X1-Sm2SiO5: calculated and measured properties

### Density
| source | value | notes |
|---|---|---|
| measured | 6.36 g/cm³ | - |
| measured | 6550 kg/m³, or 6.55 g/cm³ | - |
| DFT-r2SCAN | 6.4 g/cm³ | calculated |
| r2SCANh | 6.43 g/cm³ | calculated |